## bare W(110) surface, reaction SiH(NMe2)3 → Si(NMe2)3* + H* (SiH(NMe2)3 = tris(dimethylamino)silane) at a full inhibitor layer of aniline (bound by aniline → C6H6N* + ½ H2; 2.0 per nm²), less one molecule per cell,, lateral cell area 1.48 nm², under 10 Pa of gas
transition-state theory on r²SCAN+rVV10 results
remark: not checked against measurements; from a constrained structure, not a true saddle; with estimated vibrations
log₁₀ of the net reaction rate per surface site (s⁻¹) at 150 °C, side reactions ignored: 4.3
log₁₀ of the net reaction rate per surface site (s⁻¹) at 250 °C, side reactions ignored: 4.3
log₁₀ of the net reaction rate per surface site (s⁻¹) at 350 °C, side reactions ignored: 4.2